Calculated properties

formula; symmetry; theory; cv at 298 K [J/(g K)]
Cs2Co3S4; Ibam; DFT-r2SCAN; 0.365
monoclinic O6PbTi2; C2/m; DFT-r2SCAN; 0.429
BaMn(SO4)2; R-3; r2SCAN+U; 0.520
rhombohedral BaTiO3; R3m; DFT-r2SCAN; 0.429
trigonal AgS2Y; P3m1; DFT-r2SCAN; 0.357
tetragonal Ca4SnTe5; I4/mmm; r2SCAN+rVV10; 0.264
orthorhombic tin(II) oxide carbodiimide; Pccn; DFT-r2SCAN; 0.382
tetragonal Br6K2W; I4/m; r2SCAN+U+rVV10; 0.295
4H-SiC; P63mc; DFT-r2SCAN; 0.660
rhombohedral ZnTiF6·6H2O; R-3; r2SCAN+rVV10; 1.14
BaMnTeO6; P312; r2SCAN+U; 0.396
rhombohedral InNbO3; R-3; r2SCAN+rVV10; 0.388
weberite-type Dy3O7Ta; C222_1; DFT-r2SCAN; 0.278
InGaAlSb3; Imm2; r2SCAN+rVV10; 0.245
triclinic PRhS4; P-1; r2SCAN+rVV10; 0.482
Ba3Te2O9; R-3c; DFT-r2SCAN; 0.340
orthorhombic Bi3CuS6Sr; Pmc2_1; DFT-r2SCAN; 0.267
fergusonite lanthanum orthoniobate; C2/c; DFT-r2SCAN; 0.394
monoclinic Mg2O8Sn3; C2/m; DFT-r2SCAN; 0.456
monoclinic vanadyl trifluoride; Pc; r2SCAN+rVV10; 0.757
SrGeN2; C2/c; DFT-r2SCAN; 0.404
gamma0-lithium magnesium orthosilicate; -; DFT-r2SCAN; 1.01
MgCd3Te4; P-43m; r2SCAN+rVV10; 0.221
tetragonal FTeY; P4/nmm; r2SCAN+rVV10; 0.300
monoclinic lithium tetrachlorogallate; P2_1/c; DFT-r2SCAN; 0.630
orthorhombic germanium oxide; Ama2; DFT-r2SCAN; 0.499
tetragonal C16H24AgKN4O12; I4/m; r2SCAN+rVV10; 1.00
orthorhombic FeMg14O16Zn; Pmmm; r2SCAN+U; 0.835
rhombohedral BiScSe3; R3m; r2SCAN+rVV10; 0.244
TlHP2O7; P21/c; DFT-r2SCAN; 0.447
monoclinic lithium cobalt(II) phosphate; C2/c; r2SCAN+U; 0.732
rhombohedral C2MgO6V; R-3; r2SCAN+U; 0.765